Simulation summary

* monoclinic K2NpGeS4 (No. 10): r2SCAN+rVV10 shifted to the HSE06 gap refractive index approximately perpendicular to (001) at a wavelength of 589 nm 2.39, RI at 589 nm (along b) 2.64, real part of the refractive index at 589 nm with the electric field 5° off the a axis 2.91
* BaSrAu2Ga2 (P-3m1): r²SCAN bare conduction-electron plasma energy Ep 4.81 eV, minimum unscreened plasma energy over polarizations 3.32 eV, lowest plasmon energy ħω_pl 3.24 eV, extent of the optically clear region above the plasmon energy 0.00 eV, plasmonic quality factor −ε1/ε2 at 633 nm 0.74, percentage of solar radiation absorbed by an opaque slab 36 %
* trigonal SrSnWO6 (No. 163): r2SCAN shifted to the HSE06 gap refractive index in the long-wavelength limit 1.98, high-frequency dielectric constant 3.93, refractive index n (λ = 589 nm) 2.04, optical anisotropy Δn in the long-wavelength limit 0.107, birefringence at a wavelength of 589 nm 0.119, Abbe number 24
* monoclinic Sc2MnFeGe2C (No. 8): r²SCAN maximum spin moment within an atomic sphere 2.23 μ_B
* trigonal Sc2CoAgSn2 (No. 156): r²SCAN number of electrons in occupied 3d states per Sc atom 1.9, band center ε_3d − EF of occupied Sc states -1.74 eV, number of electrons in occupied 3d states per Co atom 7.8, band center ε_3d − EF of occupied Co states -2.01 eV, number of electrons in occupied 4d states per Ag atom 9.7, band center ε_4d − EF of occupied Ag states -5.50 eV
* orthorhombic MoCr3B4 (No. 44): r²SCAN single-crystal elastic constant C11 515 GPa, single-crystal elastic constant C12 121 GPa, single-crystal elastic constant C13 139 GPa, single-crystal elastic constant C22 515 GPa, single-crystal elastic constant C23 153 GPa, single-crystal elastic constant C33 582 GPa
* rhombohedral Ba2RhCuGa6 (No. 166): r²SCAN wavelength at the reflectance minimum 690 nm, reflectivity at the dip wavelength 54 %
* monoclinic CeVO4Cl (No. 12): r2SCAN shifted to the HSE06 gap refractive index in the long-wavelength limit 2.26, high-frequency dielectric constant 5.12, refractive index n (λ = 589 nm) 2.50, optical anisotropy Δn in the long-wavelength limit 0.275, birefringence at a wavelength of 589 nm 0.417, threshold energy for direct absorption of 1 per micrometer 2.59 eV
* triclinic Mg5In6 (No. 2): r²SCAN volume per atom 23.9 Å³/atom
* Ba2TeS (P4/mmm): r2SCAN+rVV10 volume per atom 38.3 Å³/atom
* BiFe2Si2O9 (P1): r2SCAN+U+rVV10 single-crystal elastic constant C45 -1.3 GPa, single-crystal elastic constant C46 6.5 GPa, single-crystal elastic constant C56 0.2 GPa
* tetragonal Zr3Mn2Pd (No. 123): r²SCAN electronic DOS at the Fermi energy 0.74 per eV per atom